Task: estimate the r2SCAN+rVV10 result for Be/F co-substituted anatase TiO2 with 1 Be on the Ti sublattice and 2 F on the O sublattice per 8 f.u. (lowest arrangement found, stress-free, space group P1) (remark: not checked against measurements).
Answer: average bond length at the Ti sites 1.935 Å, effective CN of Ti atoms 5.8, average bond length at the Be sites 1.560 Å and effective CN of Be atoms 3

Task: estimate the DFT (LDA) result for Pca2₁ Hf0.5Zr0.5O2 with 12.5% Gd on cation sites, compensated by vacancies on 3.12% of O sites ((111) film at -2% biaxial strain, one quasi-random Hf14Zr14Gd4O62 cell) (remark: not checked against measurements).
Answer: cell length a 5.163 Å, b lattice parameter 5.018 Å and c 5.075 Å

Task: estimate the DFT-r2SCAN result for N_O-H_i in sinoite (Si2N2O) (charge 0, Cs symmetry, atom: the defect's H, with 1 N as neighbours).
Answer: highest local vibrational mode (LVM) frequency with only this atom allowed to move 3399 cm^-1, single-atom vibrational frequency along the axis of intermediate stiffness with all other atoms frozen 1164 cm^-1 and lowest vibrational wavenumber from the single-atom partial Hessian (all other atoms frozen) 359 cm^-1

Task: estimate the HSE06 on r2SCAN+rVV10 geometries result for α-PbO2-type TiO2 with 1 Nd for Ti and 1 F for O in 8 formula units (lowest arrangement found, stress-free, space group P1) (remark: not checked against measurements; the α-PbO2-type cell is partly reconstructed; the α-PbO2-type cell's phonons weren't tested; 4f levels left out).
Answer: calculated band gap 4.21 eV

Q: What does rev-vdW-DF2//r2SCAN+rVV10 give for the reaction N-H* + HfCl4 → N-HfCl3* + HCl at a full inhibitor layer of butyltrihydroxysilane (bound by Si(nBu)(OH)3 + NH2* → SiC4H11O3* + NH3; 3.4 per nm²), less one molecule per cell, on amorphous Si3N4 film surface with NH2 and NH site densities of 4.3 and 4.3 nm⁻², respectively (1.16 nm² cell) (remark: not checked against measurements; its edge-sharing tetrahedra may be unusually reactive; one patch of a glass that a learned potential made; the reference layer relaxed to a lower form; the slab has a lower form)?
A: The final-state energy with products adsorbed, relative to reactants at infinite separation is 0.19 eV.

Q: What does RPBE//rev-vdW-DF2 give for the surface reaction CH3C(C)C(C)CH_ads → CH3CC_ads + CHCC_ads over Ru(10-11) (remark: not checked against measurements)?
A: The energy change of the surface reaction, each species adsorbed on its own is -0.49 eV.

Q: What does HSE06 ΔSCF on r2SCAN+rVV10 geometries give for Si(111), with one Cl on each top Si atom?
A: The bulk-like Si 2p3/2 binding energy at about 6 Å depth (vacuum-level reference, calibrated using one measured line) is 105.23 eV.

Q: What does PBE0-D3(BJ)//ωB97X-D3(BJ) give for the gas-phase dissociative ionization e⁻ + GeMeBr → GeBr + CH3⁺ + 2 e⁻ (remark: not checked against measurements)?
A: The thermochemical threshold Eth(0 K) is 12.62 eV.

Task: estimate the DFT-r2SCAN result for antipolar orthorhombic (Pbca) ZrO2 doped with 3.12 cat.% Sr, charge-compensated by oxygen vacancies on 1.56% of the O sites (clamped to the polar phase's (111) plane at +3% biaxial strain, in its own lowest orientation, one quasi-random Zr31SrO63 cell) (remark: not checked against measurements).
Answer: energy difference from the polar Pca2_1 film, E − E_film(Pca2_1) 8.5 meV per formula unit

Task: estimate the r2SCAN+rVV10 result for a surface Al atom (bonded to 5 O, and to O of the adsorbate; 2.0 Å below the adsorbate-free surface's top heavy atom) beside intact adsorbed SiMe3(OH) on amorphous Al2O3 with 7.2 OH groups/nm² (coverage 0.90 per nm²) (remark: one small patch, and a learned potential made the glass; the surface is metastable, as it has a lower form).
Answer: d_min(Al–O) 1.83 Å, distance from Al to its farthest bonded O neighbor 2.09 Å and length of the Al-O bond to the adsorbed species 1.97 Å

Task: estimate the r2SCAN+rVV10 result for the reaction Cl* + H* → HCl(g) (recombinative desorption) at the two atoms of one dimer (Ge-Cl and Ge-H) on otherwise clean Si(001)-2×1, with its top two layers of Ge (2.36 nm² cell).
Answer: ZPE correction to Ea -0.09 eV and ZPE contribution to the reaction energy, taken to the separated products -0.06 eV

Q: What does a mean-field microkinetic model on rev-vdW-DF2 (worse than guessing on published processes) give for thermal ALD of CuAl2 on Al-terminated θ-CuAl2(001) from Cu(P(CH3)3)Cp, then AlH3(N(CH3)3) (doses: 10 Pa for 2 s then 100 Pa for 10 s, with 5 s purges) (remark: this model missed its lab check; the precursor already loosens a ligand as it lands; the model has no sink for the precursor's carbon, so any that stays limits growth; saturation is unsure, as dense layers rebuild the surface; unlimited, CVD-like growth from an endless supply of gas, off the film's composition, with solid C favoured; the amount may depend on the film's assumed reach; the co-reactant alone keeps depositing its own metal)?
A: The net per-cycle Al growth at 300 °C is 1.2e+07 atoms/nm², the net per-cycle Cu growth at 300 °C is 35 atoms/nm², the net per-cycle Al growth at 400 °C is 1.1e+07 atoms/nm² and the net per-cycle Cu growth at 400 °C is 35 atoms/nm².

Task: estimate the ωB97M-V/C-PCM//B3LYP-D4 with no outer waters and a literature proton hydration energy result for the aqueous equilibrium C6H6N3⁺ ⇌ C6H5N3 + H⁺ (ligand, in any protonation state: benzotriazole) (remark: the same calculation in ωB97M-V/SMD missed its lab check).
Answer: ionisation constant pKa at 25 °C -4.7

Task: estimate the TASK result for CaF2-type NiSi2 (remark: not checked against measurements).
Answer: ρ₀λ product (constant mean free path approximation) 15.4 ×10⁻¹⁶ Ω m²

Q: What does r2SCAN ΔSCF on r2SCAN+rVV10 geometries give for a C atom (bonded to H and 2 C; one of 2 alike) of intact adsorbed Pt(MeCp)Me3 on bare Pnma-NiSi(010) (shortest cell edge along b) (coverage 0.89 per nm²) (remark: not checked against measurements; the thin slab distorts; the surface is metastable, as it has a lower form; partly dissociated, with a bond stretched by over 18%; at best metastable, as a reacted form is lower)?
A: The core-level C 1s binding-energy shift (relative to C bonded to H, 2 C and Pt in gaseous Pt(MeCp)Me3, 1.43, 1.43 and 2.33 Å from its heavy neighbours, after adding the adsorbate-free surface's work function) is -1.29 eV, the initial-state part of the C 1s shift (relative to C bonded to H, 2 C and Pt in gaseous Pt(MeCp)Me3, 1.43, 1.43 and 2.33 Å from its heavy neighbours, after adding the adsorbate-free surface's work function) is 0.81 eV and the final-state (screening) part of the C 1s shift (relative to C bonded to H, 2 C and Pt in gaseous Pt(MeCp)Me3, 1.43, 1.43 and 2.33 Å from its heavy neighbours, after adding the adsorbate-free surface's work function) is -2.10 eV.

Task: estimate the rev-vdW-DF2//r2SCAN+rVV10 result for the reaction HfCpCl3 → Hf(C5H5)Cl2* + Cl* (HfCpCl3 = trichloro(cyclopentadienyl)hafnium) on amorphous Ta2O5 with 4.7 OH per nm² (1.27 nm² cell) (remark: r2SCAN+rVV10 missed its lab check on barriers; one patch of a glass that a learned potential made; the saddle may be that of another motion; the slab has a lower form).
Answer: transition-state energy relative to the separated reactants -0.78 eV

Task: estimate the r2SCAN-D4/SMD//B3LYP-D4 result for the conversion of H2O and SiH2Br(SiH3) to HBr and SiH2(OH)(SiH3) in an aqueous medium (undissociated molecules at 1 mol/L in pure water, no explicit solvent) (remark: checked against only a few measurements).
Answer: ΔrG(25 °C) 11.9 kJ mol⁻¹

Q: What does harmonic transition-state theory on rev-vdW-DF2 give for the bond-breaking step NH3* → NH2* + hydrogen adatom on molybdenum (110) with a preadsorbed (CH3)3CN density of 2.9 nm⁻² (1.75 nm² cell) (remark: this method missed its lab check on clean surfaces' barriers; any barrier to entering the layer is left out)?
A: The log10 of the probability of reaction per impinging gas molecule at 300 °C, provided the layer does not block it is -1.1.

Task: estimate the DD-r2SCAN result for the point defect Pb_Hf in monoclinic HfO2 (net spin 1 μB at charge -1 and 0 μB at charge -2) (remark: one charge is never the lowest (negative U); such values missed their lab check).
Answer: classical (Franck-Condon) emission energy for radiative electron capture at charge -1 1.94 eV and vertical excitation energy from the defect level to the CBM, initial charge state -2 4.11 eV

Q: What does rev-vdW-DF2 give for SiH3 adsorbed on the Ir(111) surface with 3.1 preadsorbed acetylacetonate ligands per nm² (1.61 nm² cell, acac: acetylacetonate) (remark: a bond is so stretched that an adsorbate may be little more than its pieces; the layer rearranges into a higher form than its reference, and a lower one may exist; the layer has a lower arrangement that the search missed; the search may have missed a lower arrangement of the layer)?
A: The Bader charge on the adsorbate (net) is 1.01 e, the adsorption-induced work function change is 0.04 eV and the highest harmonic vibrational frequency of the adsorbate is 2069 cm^-1.

Task: estimate the HSE06 on r2SCAN geometries result for an O atom (bonded to 2 In and 2 Zn; 3.56 Å from the defect) at an O vacancy (charge +2; the missing O was bonded to 1 In, 1 Ga and 1 Zn; nearest metals In at 2.2 Å, Zn at 2.2 Å, Ga at 2.8 Å, Zn at 3.1 Å and In at 3.5 Å) in low-density amorphous InGaZnO4 (5.24 g/cm³) (remark: such values missed their lab check; a learned potential made the glass; includes a lasting rearrangement of the glass).
Answer: ¹⁷O C_Q -3.40 MHz

Task: estimate the DFT-HSE06 result for B on Si's site next to interstitial C in 4H-SiC (P63mc) (4H polytype, charge 0, spin 1/2, on the hexagonal site of Si, about Cs symmetry, nucleus: Si with 4 C at 1.86 to 1.89 Å, 2.65 Å from the atom with the most spin, mean of 2 alike).
Answer: atomic spin population (Voronoi partitioning) 0.032 electrons, atomic s spin population ρs (PAW sphere) 0.008 electrons, p contribution to the site's PAW-sphere spin magnetisation 0.008 electrons and d-projected spin magnetization within the atom's PAW sphere 0.005 electrons

Q: What does PBE0-D3(BJ)//ωB97X-D3(BJ) give for F⁺ fragment ion production via e⁻ + SFBr → SBr + F⁺ + 2e⁻ in the gas phase (remark: not checked against measurements)?
A: The thermochemical threshold Eth(0 K) is 20.78 eV.

Q: What does transition-state theory on optB88-vdW//r2SCAN+rVV10 (no better than guessing on published processes) give for the initial uptake of tricarbonyl(trimethylenemethane)ruthenium after the inhibitor aniline (100 Pa; a full layer wherever it stays) on bare NiSi(010), in the setting Pnma, whose b is the shortest axis versus amorphous SiO2 with 4.1 OH per nm² (precursor at 10 Pa) (remark: r2SCAN+rVV10 missed its lab check on sticking probabilities; first steps on ideal surfaces, not a film's selectivity; one patch of a glass that a learned potential made; the limits are for a further step that takes 1 s or no time; the reference surface relaxed to a lower form; the slab has a lower form; this approach missed its lab check on selectivity; uptake on NiSi(010) is rough)?
A: The lower limit of log10(uptake rate on NiSi(010) / uptake rate on SiO2) at 150 °C is -19.1, the lower limit of log10(uptake rate on NiSi(010) / uptake rate on SiO2) at 250 °C is -18.3, the lower limit of log10(uptake rate on NiSi(010) / uptake rate on SiO2) at 350 °C is -17.6, the upper limit of the base-10 logarithm of the uptake rate on NiSi(010) relative to SiO2 at 150 °C is -8.5, the upper limit of the base-10 logarithm of the uptake rate on NiSi(010) relative to SiO2 at 250 °C is -5.0 and the upper limit of the base-10 logarithm of the uptake rate on NiSi(010) relative to SiO2 at 350 °C is -2.3.

Q: What does r2SCAN+rVV10 give for the etch step *WO2 + *F → WO2F(g) (the W is an adatom, and takes F from the terrace) on W(110) + 8.0 F nm⁻² (terrace) (1.13 nm² cell) (remark: not checked against measurements; a higher saddle may lie on the way)?
A: The kinetic barrier is 1.03 eV and the energy barrier of the back reaction from the adsorbed products is 1.03 eV.

Q: What does transition-state theory on PBE0-D3(BJ) give for the gas-phase reaction Zr(nPr)(NMe2)3 → ZrH(NMe2)3 + propene (remark: not checked against measurements)?
A: The log10 k_uni (s⁻¹) in the high-pressure limit at 200 °C is -1.6, the log10 k_uni (s⁻¹) in the high-pressure limit at 300 °C is 1.0 and the log10 k_uni (s⁻¹) in the high-pressure limit at 400 °C is 2.8.

Q: What does rev-vdW-DF2 give for an adsorbed ruthenium cluster of 3 atoms on clean MgO(100) (unreacted with the surface) (remark: the same calculation in r2SCAN+rVV10 missed its lab check; its magnetic state differs between methods)?
A: The energy of the heaped or upright form less the flat-lying form is -0.73 eV.

Task: estimate the LAK on r2SCAN geometries result for an O atom (bonded to 2 In and 1 Ga at 1.87 to 2.09 Å) in amorphous In-Ga-Zn-O (In:Ga:Zn = 4:2:3) (defect-free, quenched sample 4) (remark: such values missed their lab check; a learned potential made the glass).
Answer: ¹⁷O C_Q 4.50 MHz

Task: estimate the HSE06 on r2SCAN geometries result for an O atom (bonded to 1 Ga and 3 Zn; 3.07 Å from the defect) at an O vacancy (charge +2; the missing O was bonded to 4 Zn; nearest metals Zn at 2.2 Å, Zn at 2.3 Å, Zn at 2.5 Å, Zn at 2.6 Å and Zn at 2.7 Å) in amorphous In-Ga-Zn-O (In:Ga:Zn = 1:3:6) (remark: such values missed their lab check; a learned potential made the glass).
Answer: ¹⁷O C_Q 3.46 MHz

Task: estimate the r2SCAN+rVV10 result for the etch reaction YF3(s) + H2(g) → YHF2(g) + HF(g) of YF3 bulk phase (Pnma).
Answer: ΔE_rxn per atom removed (overall reaction) 7.22 eV

Task: estimate the DFT-r2SCAN result for an O vacancy holding one H (charge 0; as H on metal; the missing O was bonded to 2 Ga and 1 Zn; nearest metals Ga at 1.8 Å, Ga at 2.0 Å, Zn at 2.4 Å, Ga at 3.1 Å and Ga at 3.1 Å) in amorphous Ga-Zn oxide (Ga:Zn = 5:1) (remark: not checked against measurements; a learned potential made the glass; this form is never the stable one in HSE06).
Answer: RMS field spread σB of the whole In, Ga and H EPR hyperfine pattern about its center of gravity 43.8 mT, square root of the second central moment of the full EPR spectrum due to In, Ga and H hyperfine interactions without the nucleus contributing most 21.1 mT and spin-density participation ratio normalised to a cell of about 170 atoms 0.046

Task: estimate the B3LYP-D4/C-PCM result for the first transition state in the aqueous cleavage of the Si-N bond of Si(NH2)2(OH)-NHSiH3 (a cluster model of silicon nitride) by NH2OH (by its O) (3 further explicit waters, etchant at 1 mol/L, associative path; at this point: Si-O forms).
Answer: d(Si–N) for the bond to the leaving group 1.729 Å, imaginary frequency magnitude 126 cm^-1, forming Si–O bond distance 2.469 Å and angle θ between the incipient bond and the bond to the leaving group (LG) 89 deg